Computed values

## BiCuO(AsO4) in P-1, No. 2
r2SCAN+U results
mean Bi Bader volume: 20.8 Å³
mean Cu Bader volume: 9.6 Å³
mean As Bader volume: 7.9 Å³
mean O Bader volume: 14.3 Å³

## Sr2Au3GaAl4 in P-4m2, No. 115
r2SCAN results
mean Sr Bader volume: 18.7 Å³
mean Au Bader volume: 35.3 Å³
mean Ga Bader volume: 24.6 Å³
mean Al Bader volume: 10.9 Å³

## Sr2Rh4IrSb3 in P-4m2, No. 115
r2SCAN results
mean Sr Bader volume: 18.0 Å³
mean Rh Bader volume: 21.0 Å³
mean Ir Bader volume: 22.4 Å³
mean Sb Bader volume: 23.0 Å³

## YMg3Au2 in Pmc21
r2SCAN results
mean Y Bader volume: 16.7 Å³
mean Mg Bader volume: 7.5 Å³
mean Au Bader volume: 44.2 Å³

## Pd14CuGa in Amm2
r2SCAN results
mean Pd Bader volume: 15.1 Å³
mean Cu Bader volume: 11.4 Å³
mean Ga Bader volume: 11.8 Å³

## Sr2Ag3Ga in Pmm2
r2SCAN results
mean Sr Bader volume: 20.4 Å³
mean Ag Bader volume: 29.8 Å³
mean Ga Bader volume: 27.2 Å³

## WCrP in Pnma
r2SCAN results
mean W Bader volume: 14.4 Å³
mean Cr Bader volume: 9.4 Å³
mean P Bader volume: 14.5 Å³

## La3Cu2In4 in C2/m
r2SCAN results
mean La Bader volume: 24.6 Å³
mean Cu Bader volume: 22.1 Å³
mean In Bader volume: 28.9 Å³

## Fr2Pb2S3 in I2_13, No. 199
r2SCAN+rVV10 results
mean Fr Bader volume: 45.1 Å³
mean Pb Bader volume: 37.7 Å³
mean S Bader volume: 36.1 Å³

## LiVOsGe in F-43m
r2SCAN results
mean Li Bader volume: 2.9 Å³
mean V Bader volume: 10.8 Å³
mean Os Bader volume: 22.4 Å³
mean Ge Bader volume: 16.2 Å³

## Na3Tl(PO4)2 in C2/m, No. 12
r2SCAN results
mean Na Bader volume: 8.3 Å³
mean Tl Bader volume: 15.3 Å³
mean P Bader volume: 2.9 Å³
mean O Bader volume: 15.5 Å³

## C9H6AuClN3PS3 in P-1, No. 2
r2SCAN+rVV10 results
mean Cl Bader volume: 31.0 Å³

## Sc2NiRh in Fm-3m
r2SCAN results
mean Sc Bader volume: 10.5 Å³
mean Ni Bader volume: 18.9 Å³
mean Rh Bader volume: 24.7 Å³

## Sr2YbMoO6 in P2_1/c, No. 14
r2SCAN+U results
mean Sr Bader volume: 16.4 Å³
mean Yb Bader volume: 12.0 Å³
mean Mo Bader volume: 9.1 Å³
mean O Bader volume: 13.8 Å³

## Hf2Ni2GaSb in I-42d
r2SCAN results
mean Hf Bader volume: 14.6 Å³
mean Ni Bader volume: 16.6 Å³
mean Ga Bader volume: 18.7 Å³
mean Sb Bader volume: 24.7 Å³

## SrRu4Bi12 in Im-3, No. 204
r2SCAN+rVV10 results
mean Sr Bader volume: 20.8 Å³
mean Ru Bader volume: 20.5 Å³
mean Bi Bader volume: 29.4 Å³

## Sc3Au4Sn4 in Immm, No. 71
r2SCAN results
mean Sc Bader volume: 13.3 Å³
mean Au Bader volume: 24.9 Å³
mean Sn Bader volume: 24.9 Å³

## Ni3Sb in Pm-3m, No. 221
r2SCAN results
mean Ni Bader volume: 11.3 Å³
mean Sb Bader volume: 16.3 Å³

## Ga(NH3)2Cl3 in C2/m, No. 12
r2SCAN+rVV10 results
mean Ga Bader volume: 8.6 Å³
mean N Bader volume: 13.9 Å³
mean H Bader volume: 3.4 Å³
mean Cl Bader volume: 30.2 Å³

## SrGaMoO5 in C2/c
r2SCAN+U results
mean Sr Bader volume: 16.9 Å³
mean Ga Bader volume: 9.0 Å³
mean Mo Bader volume: 9.2 Å³
mean O Bader volume: 14.6 Å³

## BaZnAl2 in R3m, No. 160
r2SCAN results
mean Ba Bader volume: 31.1 Å³
mean Zn Bader volume: 26.4 Å³
mean Al Bader volume: 23.4 Å³

## Hf2MoAl3 in R-3m, No. 166
r2SCAN results
mean Hf Bader volume: 16.5 Å³
mean Mo Bader volume: 28.1 Å³
mean Al Bader volume: 14.5 Å³

## YRhP in P-6m2, No. 187
r2SCAN results
mean Y Bader volume: 14.6 Å³
mean Rh Bader volume: 21.0 Å³
mean P Bader volume: 20.0 Å³

## CoAlW2O8 in P-1, No. 2
r2SCAN+U results
mean Co Bader volume: 8.9 Å³
mean Al Bader volume: 3.3 Å³
mean W Bader volume: 9.2 Å³
mean O Bader volume: 11.9 Å³

## TiCoPdSn in I-4m2, No. 119
r2SCAN results
mean Ti Bader volume: 10.3 Å³
mean Co Bader volume: 14.5 Å³
mean Pd Bader volume: 18.6 Å³
mean Sn Bader volume: 18.2 Å³

## Ta2NbSi6 in C222, No. 21
r2SCAN results
mean Ta Bader volume: 13.9 Å³
mean Nb Bader volume: 13.5 Å³
mean Si Bader volume: 14.8 Å³

## In2Bi in P6_3/mmc, No. 194
r2SCAN+rVV10 results
mean In Bader volume: 25.9 Å³
mean Bi Bader volume: 33.1 Å³

## Ca2Au6Sn3 in P-62m
r2SCAN results
mean Ca Bader volume: 15.4 Å³
mean Au Bader volume: 26.2 Å³
mean Sn Bader volume: 23.2 Å³

## Pd3AuTe8 in C2/m, No. 12
r2SCAN+rVV10 results
mean Pd Bader volume: 18.4 Å³
mean Au Bader volume: 22.2 Å³
mean Te Bader volume: 27.5 Å³

## HfTi3Bi in C2/m
r2SCAN results
mean Hf Bader volume: 21.8 Å³
mean Ti Bader volume: 16.0 Å³
mean Bi Bader volume: 31.4 Å³

## ScHfGe4 in Amm2
r2SCAN results
mean Sc Bader volume: 11.1 Å³
mean Hf Bader volume: 14.4 Å³
mean Ge Bader volume: 20.7 Å³

## Ba8Bi4O17 in P1, No. 1
r2SCAN results
mean Ba Bader volume: 24.9 Å³
mean Bi Bader volume: 14.7 Å³
mean O Bader volume: 16.0 Å³